methylated amorphous SiO₂ with 2.8 Si-CH₃/nm² and 1.4 OH/nm² (model of SiOCH), reaction O-H* + TiI4 → O-TiI3* + HI, 1.45 nm² supercell, gas pressure 10 Pa / transition-state theory on HSE06-D3(BJ)//r²SCAN+rVV10 (remark: not checked against measurements; one patch of a glass that a learned potential made; the slab may have a lower form) / log10(k_des/s⁻¹) of the gaseous product at 250 °C: 12.2
amorphous Si₃N₄ with surface densities of 4.3 NH₂ and 4.3 NH per nm², reaction C2H5S2* → C2H4S + S* + H* at a full inhibitor layer of 1,2-ethanedithiol (bound by ethanedithiol + NH2* → C2H5S2* + NH3; 3.4 per nm²), 1.16 nm² supercell / transition-state theory on r²SCAN+rVV10 (remark: this method missed its lab check on layers' densities and losses; its edge-sharing tetrahedra may be unusually reactive; one patch of a glass that a learned potential made; other bonds change too; the reference surface relaxed to a lower form; the slab has a lower form) / log10(k_des/s⁻¹) of the gaseous product at 250 °C: 11.1